First-principles data

| Formula | Space group | Case | Method | Remark | Result |
|---|---|---|---|---|---|
| V2N | P-31m | dissolved Os, rich limits set by the pure elements or spontaneous vacancies, ignoring other compounds | optB86b-vdW on r²SCAN geometries | the same calculation in r2SCAN missed its lab check | equilibrium Ea for V-vacancy-assisted diffusion from the ground-state site, V-rich 5.28 eV; equilibrium Ea for V-vacancy-assisted diffusion from the ground-state site, N-rich 3.64 eV |
| VN | P-6m2 | dissolved In, rich limits set by the pure elements or spontaneous vacancies, ignoring other compounds | PBEsol on r²SCAN geometries | the same calculation in r2SCAN missed its lab check; a structure wasn't relaxed in its final electronic state; this route is in doubt | equilibrium Ea for V-vacancy-assisted diffusion from the ground-state site, V-rich 6.84 eV; equilibrium Ea for N-vacancy-assisted diffusion from the ground-state site, V-rich 7.44 eV; equilibrium Ea for V-vacancy-assisted diffusion from the ground-state site, N-rich 4.09 eV; N-rich equilibrium activation enthalpy of diffusion via V_N, with its most stable site as the zero of energy 15.71 eV |